r2SCAN, against HSE06's band edges run on Zn7MgO8 in P3m1, Pb_Mg finished: donor ionization energy ΔE_D from the conduction band edge = 1.32 eV, distance of the deepest charge transition level from the closer band edge = 1.32 eV
a hydrogen-like model (on r2SCAN's band mass) run on MgB7 in Imma, Ag_i (remark: a hydrogen-like estimate) finished: donor ionization energy ΔE_D from the conduction band edge = 0.01 eV, distance of the deepest charge transition level from the closer band edge = 0.01 eV
a hydrogen-like model (on r2SCAN+rVV10's band mass) run on Sr3GeN3 in R-3, C_N (remark: a hydrogen-like estimate) finished: donor ionization energy ΔE_D from the conduction band edge = 0.06 eV
r2SCAN, against HSE06's band edges run on sinoite (Si2ON2), Fe_i finished: donor ionization energy ΔE_D from the conduction band edge = 2.05 eV, acceptor level above the VBM = 4.56 eV, distance of the deepest charge transition level from the closer band edge = 2.34 eV
a hydrogen-like model (on r2SCAN+rVV10's band mass) run on Bi2OS2 in P4/nmm, Si_i (remark: a hydrogen-like estimate) finished: donor ionization energy ΔE_D from the conduction band edge = 0.00 eV
r2SCAN+rVV10, against HSE06's band edges run on cristobalite-like GeSe2 in I-42d, interstitial N finished: donor ionization energy ΔE_D from the conduction band edge = 1.55 eV, acceptor level above the VBM = 1.32 eV, distance of the deepest charge transition level from the closer band edge = 1.05 eV
r2SCAN+rVV10, against HSE06's band edges run on PbCs2O2 in P-1, C_O finished: donor ionization energy ΔE_D from the conduction band edge = 1.41 eV, acceptor level above the VBM = 2.16 eV, distance of the deepest charge transition level from the closer band edge = 1.30 eV
r2SCAN, against HSE06's band edges run on TaAlO4 in C2/m, Cu_i finished: donor ionization energy ΔE_D from the conduction band edge = 0.95 eV, acceptor level above the VBM = 4.80 eV, distance of the deepest charge transition level from the closer band edge = 2.02 eV